DFT results

| Compound | Space group | System | Method | 532 nm refractive index | Birefringence value (Δn) at λ = 532 nm |
|---|---|---|---|---|---|
| RbK₂TeO₃F | No. 8 | gap: HSE06, wavelength: 532, thickness: 500 | r2SCAN with independent particles and HSE06's gap, at 532 nm | 1.69 | 0.096 |